{"compound": "alpha-aluminium oxide", "system": "rhenium on the aluminum site (ReAl), +1 charge state, S = 3/2, symmetry close to C3", "method": "r2SCAN on HSE06 geometries", "total aluminum spin population [electrons]": 0.06, "total oxygen spin population [electrons]": 0.72, "total rhenium spin population [electrons]": 2.22}
{"compound": "SF6 adsorbed on bare β-Si3N4(0001)", "system": "coverage 0.67 per nm², reacted: split into SF2 (on N) and 4 × F (on Si), 4 S-F bonds opened", "method": "RPBE-D3//r2SCAN+rVV10", "remark": "not checked against measurements; the surface is metastable, as it has a lower form; other products may be lower", "reactive adsorption energy from the gas (negative if exothermic) [eV]": -12.23}
{"compound": "clean Rh(111)", "system": "band of the Si-H stretch of SiH bonded to three Rh (one mode per cell) at the reacting site after the step SiH2Cl* → SiH2* + Cl* (earlier: SiH2Cl2 dissociates at its bond to Cl), in-plane cell area of 1.0 nm²", "method": "rev-vdW-DF2", "remark": "such values missed their lab check in r2SCAN+rVV10; the product may have lower forms", "vibrational frequency in the harmonic approximation [cm^-1]": 2086}
{"compound": "CoSi2", "system": "(597) surface, fluorite structure, unreconstructed, terrace ending in a whole Si-Co-Si layer, vicinal to (111), third lowest-energy edge termination in PBEsol at midway chemical potentials, whose least coordinated atom is Co with 4 neighbours, with 1 fewer Si atom per period than the crystal and its terraces would have", "method": "LDA on rescaled PBEsol geometries", "remark": "not checked against measurements", "work function [eV]": 4.99}
{"compound": "amorphous HfO2 with 6.7 OH per nm²", "system": "band of the O-H stretch of OH bonded to Hf (one mode per cell) at the reacting site before the step O-H* + HfCl4 → O-HfCl3* + HCl, 1.2 nm² cell", "method": "r2SCAN+rVV10", "remark": "such values missed their lab check in r2SCAN+rVV10; one small patch, and a learned potential made the glass", "vibrational frequency in the harmonic approximation [cm^-1]": 3841, "anharmonic wavenumber estimated from a Morse potential [cm^-1]": 3654, "harmonic freq. (deuterated, H → D) [cm^-1]": 2797}
{"compound": "clean AlN(10-10)", "system": "ordered monolayer of the carboxylic acid C13H10O2 (R-COOH → RCOO* + H*, R = biphenyl-4-yl, H* on a surface anion), packing density 4.32 molecules/nm², 2 per supercell", "method": "optB88-vdW on rev-vdW-DF2 geometries", "remark": "not checked against measurements", "SAM formation energy per molecule vs the unfunctionalized surface and gas-phase precursor (negative if exothermic) [eV]": -5.12}
{"compound": "glassy In2O3", "system": "one H2O molecule, lowest-energy interstitial site of one cell, centre 1 Å from the nearest pristine host atom, shortest contact with the host H···O 1.32 Å", "method": "PBE0-D3(BJ) on r2SCAN+rVV10 geometries", "remark": "not checked against measurements; a learned potential made the glass; bonds of the glass change; for the intact gas, which may also react with the glass", "ΔE_sol (free gas → dissolved state, negative if exothermic) [eV]": -0.26}
{"compound": "CH3C(C)O adsorbed on the Pt(111) surface", "method": "optB88-vdW//rev-vdW-DF2", "remark": "the same calculation in rev-vdW-DF2 missed its lab check", "formation energy (gas-phase references: CH4, H2O, H2) [eV]": 2.99}
{"compound": "Si(111) functionalized with CH3 at one per top Si atom", "system": "one impact of a neutral 25 eV Ar atom, incident along the normal, on a line that passes 1.03 Å from H 2.3 Å above the top and 1.30 Å from H 2.3 Å above the top, slab at 0 K", "method": "r2SCAN+rVV10 on r2SCAN geometries", "remark": "not checked against measurements; a longer run might end differently; one trajectory, not a mean", "long-term energy change, relaxed Ar-bearing slab and sputtered species at rest, relative to the intact slab plus the free Ar projectile [eV]": 6.60}
{"compound": "bare Ru(0001)", "system": "O atom (bonded to C, and to Ru of the surface; one of 3 alike) of intact adsorbed Cr(CO)6, coverage 0.99 per nm²", "method": "r2SCAN on r2SCAN+rVV10 geometries", "remark": "at best metastable, as a reacted form is lower", "ground-state QTAIM charge of O [e]": -1.11, "O Bader charge (core-hole state, incl. hole charge) [e]": -0.75, "Bader electrons gained by the adsorbate upon core-hole creation (overestimates the charge transfer)": 0.85}
{"compound": "isolated Ta adatom on Ir(111) under 3% biaxial tensile strain", "method": "RPBE", "remark": "the same calculation in r2SCAN+rVV10 missed its lab check on metal adatoms", "adsorption energy relative to the free atom (negative = bound) [eV]": -7.919}
{"compound": "amorphous Ga-Zn oxide (Ga:Zn = 1:5)", "system": "Zn atom (bonded to 4 O; 3.12 Å from the defect) at an O vacancy (charge 0; the missing O was bonded to 2 Ga and 1 Zn; nearest metals Ga at 1.3 Å, Ga at 1.5 Å, Zn at 2.6 Å, Zn at 3.1 Å and Zn at 3.1 Å)", "method": "r2SCAN", "remark": "not checked against measurements; a learned potential made the glass; with the core hole its sign may differ", "initial-state Zn 1s core-level shift (CLS) from the mean Zn binding energy in the defect-free film [eV]": -0.12, "Zn 1s BE shift (initial state only, same atom, defective minus pristine) [eV]": -0.13}